Simulation summary

[AM05] RbKIn2Sb2H2 [Pm] (remark: doubtful: it includes the strain energy of another functional's geometry): energy of mixing from KInSbH and RbInSbH in the R3m structure = 0.336 meV/atom
[DFT-LDA] NbMoS3Se [Cm]: density of states within about 0.4 eV of the Fermi level = 0.416 states/eV per atom, largest spin moment on one atom = 0.001 μB
[GGA-PBEsol] Ca2YAg [P4mm]: energy of formation = -0.12 eV per atom
[MACE-MPA-0 (machine-learned potential)] SnAu₂BaS₄ [No. 23], Cl_S center, 1 in 16: substitution energy = -0.27 eV
[PET-OMat-S (machine-learned potential)] AgCu2AuSn2 [Cmcm]: lowest optical phonon at the zone centre (negative if imaginary) = 19.56 cm⁻¹
[GGA-PBEsol] Nb₂Si(101) [No. 140], 5.9 Å film: work function = 3.90 eV
[HSE12+SOC] SnGeSe2 [Cm]: calculated widest gap near the Fermi level = 0.411 eV, calculated gap between filled and empty levels = 0.411 eV
[r2SCAN meta-GGA] ZnNb₄Si(101) [No. 124], 7.8 Å film: density of states within about 0.2 eV of the Fermi level = 0.810 states/eV per atom
[HISS] MgCr6P4 [P-6m2]: density of states within about 0.4 eV of the Fermi level = 0.256 states/eV per atom, spin polarisation near the Fermi level = -48.20 %, largest spin moment on one atom = 2.537 μB
[GGA-PBEsol] Y₄La [No. 166]: density of states within about 0.4 eV of the Fermi level = 1.499 states/eV per atom
[PBEsol+DMFT] TiPtAu, (001) film, about 8 Å thick (on the ordered crystal's own axes), with Zn for the outermost Au: largest lasting moment of a d shell in the paramagnet = 0.170 μB, largest instantaneous moment of a d shell = 1.651 μB, mass enhancement of the quasiparticles = 1.169
[GGA-PBEsol] Pd₃K₂Te₄ [No. 69]: bulk modulus = 19 GPa
[r2SCAN meta-GGA] NiCoCaGe₂ [No. 119], neutral V_Ge center, 25-atom cell: mean outward shift of the defect site's first shell of neighbours = -0.132 Å, largest shift of a host atom = 0.364 Å
[r2SCAN+rVV10] Ni₆Pd [No. 139]: density of states within about 0.4 eV of the Fermi level = 1.187 states/eV per atom, spin polarisation near the Fermi level = -73.90 %, largest spin moment on one atom = 0.842 μB
[r2SCAN meta-GGA] MgCo4Ge6 [I-42m]: lattice constant a = 6.103 Å, lattice constant c = 8.598 Å, density = 7.215 g/cm³, mean distance to the nearest neighbour = 2.340 Å, shortest distance between two atoms = 2.278 Å
[v2-sregTM] V₂Nb [No. 227], neutral v_Nb center, 24-atom cell (remark: doubtful: the average over energy may be far from the value at the Fermi level itself, and can even change the other way): density of states within about 0.4 eV of the Fermi level = 1.311 states/eV per atom
[DFT-LDA] AlGa₇P₇As [No. 8], neutral V_P center (site 5 of 7), 32-atom cell (remark: doubtful): net spin moment of the cell = 0.000 μB, largest spin moment on one atom = 0.000 μB
[GGA-PBEsol] FeLaBaO₄(100) [No. 107], 9.4 Å film: work function = 2.98 eV
[DFT-LDA] Ge₂BiInTe₅ [No. 156], Al_In center, 1 in 4: density of states within about 0.4 eV of the Fermi level = 0.280 states/eV per atom
[GGA-PBEsol] IrTi₂Si₂ [No. 127] (remark: without LO-TO splitting): top optical phonon = 484 cm⁻¹
[HSE06 hybrid DFT] Ti4Rh5Cu [P4/mmm], Au substituting for Cu, 1 in 4: density of states within about 0.4 eV of the Fermi level = 0.559 states/eV per atom
[LMBJ] monoclinic wolframite NbScO₄, Mn_Sc center, 1 in 4: net spin moment of the cell = 4 μB, largest spin moment on one atom = 3.588 μB
[GGA-PBEsol] ScZrPtPd [F-43m], (110) surface, 4.6 Å film: density of states within about 0.2 eV of the Fermi level = 0.853 states/eV per atom
[HSE06 hybrid DFT] MoWS₂Se₂, Sb_Se center (next to 2 Mo and 1 W) in a sheet, 1 in 12: calculated widest gap near the Fermi level = 1.879 eV, calculated gap between filled and empty levels = 0.000 eV